zircon-type praseodymium chromate(V), (110)-oriented surface, film thickness 5.1 Å by SOGGA => density of states within about 0.2 eV of the Fermi level 1.142 states/eV per atom, spin polarisation near the Fermi level 100 %, largest spin moment on one atom 1.863 μB
BaMn2Ge2 (barium manganese germanide) (space group I4/mmm), K_Ba, substituted fraction x = 1/5 by DFT-PBEsol => lattice constant a 4.023 Å, lattice constant c 12.46 Å, mean distance from the doped site to its 8 nearest neighbours 3.374 Å, change in volume per atom 0.058 %
AgZnInSe3 (space group Cm), (010) surface, 4.1 Å film by DFT-HSE06 => ionization potential 6.1 eV
BaSrTiSe4 (barium strontium titanium selenide) (space group P21/m), Nb_Ti, substituted fraction x = 1/4 by mBEEF => net spin moment of the cell 0.999 μB, largest spin moment on one atom 0.711 μB
Co3Ni5 intermetallic (space group Cmmm), Al_Ni (site 3 of 3), substituted fraction x = 1/20 by DFT-PBEsol => substitution energy -1.0 eV
Hf3Te2 (hafnium telluride) (space group I4/mmm), Na_Hf (13-fold site), substituted fraction x = 1/15 by HSE06+D3(BJ) => substitution energy 1.8 eV
Mg2ScPd (space group Cmcm), Ti substituting for Sc, 1 in 6 by MS-PBEl => substitution energy 1.2 eV
ScNi4Cu intermetallic (space group F-43m), neutral V_Sc, 24-atom supercell by optB88-vdW => density of states within about 0.4 eV of the Fermi level 1.021 states/eV per atom
SrPdP (space group Amm2) by WC (remark: doubtful: it includes the strain energy of another functional's geometry) => formation energy -1.1 eV/atom
LuBiO4 (lutetium bismuth oxide) (space group C2/c) by DFT-PBEsol => electron effective mass 0.24 m_e
PdCuGa intermetallic (space group I4mm) by DFT (LDA) => density of states within about 0.2 eV of the Fermi level 0.351 states/eV per atom, mean Fermi velocity 8.911 10⁵ m/s
MgZrSb (magnesium zirconium antimonide) (space group I4/mmm), (001)-oriented surface, film thickness 14.7 Å by r2SCAN+SOC (remark: doubtful: it includes the strain energy of another functional's geometry) => surface energy 0.6 J/m2
NaBC(11-20) (space group P63/mmc), film thickness 7.0 Å by DFT-HSE06 => surface energy 1.5 J/m2
PtS2Cl2 (space group C2/m), sheet, 3 layers by HSE06+D3 => electron affinity 6.0 eV
AgCu2 (space group Cm), Zn substituting for Cu (site 3 of 6), 1 in 24 by vdW-DF2 (remark: doubtful: it includes the strain energy of another functional's geometry) => substitution energy -0.2 eV
CrP2 (chromium diphosphide) (space group C2/m), (100)-oriented surface, film thickness 7.1 Å by r2SCAN+rVV10 => density of states within about 0.2 eV of the Fermi level 0.483 states/eV per atom
ScPd5Zn4 intermetallic (space group P4/mmm), (110)-oriented surface, film thickness 6.7 Å by DFT-r2SCAN => mean distance to the nearest neighbour 2.606 Å, distance between the film's outermost nuclei 4.908 Å, shortest distance between two atoms 2.523 Å
NbNiAl2 intermetallic (space group I-4m2) by SCAN => formation energy -0.3 eV/atom
MgZnAl4O8 (magnesium zinc aluminum oxide) (space group Amm2) by rigid-ion Morse (force field) => shear modulus (Hill average) 109.7 GPa, Young's modulus (Hill average) 284.5 GPa, highest zone-centre vibration of the computed cell 862.5 cm⁻¹, energy of mixing from MgAl2O4 and ZnAl2O4 in the Cmcm structure 0.150 meV/atom, Poisson's ratio (Hill average) 0.297, longitudinal speed of sound in a polycrystal 9.121 km/s
U4Ir4TlIn intermetallic (space group P4/m) by PET-OMat-S (machine-learned potential) => shear modulus (Hill average) 42.25 GPa, Young's modulus (Hill average) 115.1 GPa, highest zone-centre vibration of the computed cell 142.9 cm⁻¹, energy of mixing from U2Ir2In and U2Ir2Tl in the P4/mbm structure -1.124 meV/atom, Poisson's ratio (Hill average) 0.362, longitudinal speed of sound in a polycrystal 3.483 km/s
SiAs2, neutral As vacancy (site 3 of 4) in a sheet, 48-atom cell by DFT-HSE06 => height between the outermost atoms 5.886 Å, mean outward shift of the defect site's first shell of neighbours -0.385 Å, largest shift of a host atom 0.588 Å
CoAu5In4 intermetallic (space group Cm) by PET-OMat-S (machine-learned potential) => bulk modulus 80 GPa
Zr3VCo2 (space group Fmm2) by PET-OMat-S (machine-learned potential) => formation energy -0.1 eV/atom
Ti3RuPd4 (space group P4/mmm), (110) surface, 6.7 Å film by DFT-PBEsol => work function 4.6 eV
Pd2Cu2Ag3 (space group Cm) by EAM (force field) => transverse speed of sound in a polycrystal 1.879 km/s, elastic Debye temperature 255.8 K
rhombohedral bismuth ferrite (space group R3c), Pt_Fe, substituted fraction x = 1/8 by DFT-HSE06 => calculated widest gap near the Fermi level 1.912 eV, calculated gap between filled and empty levels 0.000 eV, net spin moment of the cell 4 μB, largest spin moment on one atom 4.122 μB
Sr5Ga2 intermetallic (space group C2/c), (001)-oriented surface, film thickness 8.1 Å by optB88-vdW => calculated band gap 0.0 eV
Zr5Pb3As (zirconium lead arsenide) (space group P63/mcm), Sb_As, substituted fraction x = 1/4 by DFT-r2SCAN => lattice constant a 8.791 Å, lattice constant c 6.043 Å, mean distance from the doped site to its 8 nearest neighbours 2.883 Å, change in volume per atom 0.935 %
Al3PAsSb(110) (space group C2221), film thickness 11.0 Å by HSEsol => electron affinity 4.0 eV
Ru3Ga2Al (space group Cmmm), (100) surface, 6.3 Å film by DFT-HSE06 => work function 4.8 eV
CuO (cupric oxide) (space group P42/mmc), Ge_O, x_Ge = 12.5% by DFT-PBEsol => density of states within about 0.4 eV of the Fermi level 0.477 states/eV per atom
SrGa4O7 (strontium gallium oxide) (space group C2/c), As_O (site 4 of 4), substituted fraction x = 1/14 by DFT (LDA) (remark: doubtful) => net spin moment of the cell 0.500 μB, largest spin moment on one atom 0.287 μB